Calculated properties

Calculations on the reactant complex of the gas-phase ligand exchange Cu(acac)2 + Zn(C2H5)2 → Cu(C2H5)(acac) + Zn(C2H5)(acac) (doublet; acac: acetylacetonate) with ωB97X-D3(BJ) yield a S − S(separated reactants) at 298 K and 1 bar of -186.1 J/(mol K), a sum of Hirshfeld atomic charges Σq over the fragment from reactant 1 of 0.26 e and a Nα − Nβ on the first reactant fragment of 1.00.